{"formula": "Ga-Zn-O in the amorphous phase (Ga:Zn at. ratio 1:1)", "case": "Ga atom (bonded to 4 O; 3.70 Å from the defect) at an O vacancy with one H 2.4 Å away (charge -1; as H on metal; the missing O was bonded to 1 Ga and 2 Zn; the metals nearest to the vacant site are Ga at 1.4 Å, Zn at 1.6 Å, Zn at 1.7 Å, Ga at 3.3 Å and Ga at 3.4 Å)", "xc": "DFT-r2SCAN", "remark": "not checked against measurements; a learned potential made the glass; metals trap two of the electrons; without the cell's charged background, about 0.2 eV higher per unit of positive charge; with the core hole its sign may differ", "initial-state Ga 1s core-level binding energy shift relative to the Ga average in the defect-free film [eV]": -0.29, "initial-state Ga 1s core-level binding energy shift relative to the same atom in the defect-free structure [eV]": -0.21}